Simulation summary

| formula | case | method | remark | energy barrier from the adsorbed reactants to the transition state [eV] | transition state energy E_TS referenced to the free reactants [eV] | ΔE‡_rev [eV] |
|---|---|---|---|---|---|---|
| hydroxylated α-cristobalite SiO2(101) (4.9 OH/nm², single silanols) | etch step (*O)3SiF + COF2(g) → (*O)2SiF2 + *OCOF (COF2 breaking the Si-O back bond), simulation cell of 1.63 nm² | HSE06-D3(BJ)//r2SCAN+rVV10 with a ωB97M-V cluster correction | r2SCAN+rVV10 missed its lab check on barriers | 2.05 | 1.63 | 1.55 |